Computed values

- Cd2Hg2Se2STe [Pm]: PBEsol+D3(BJ) ΔE_mix vs. Pm Cd2Hg2Se3Te and Pm Cd2Hg2S3Te 1.946 meV atom⁻¹